DFT results

[vdW-DF-cx] Y2Sc2In3N7 in R3m, neutral Sc-on-Y antisite (site 1 of 2), 42-atom cell, from the pure elements (remark: doubtful: it includes the strain energy of another functional's geometry): E_form = -0.25 eV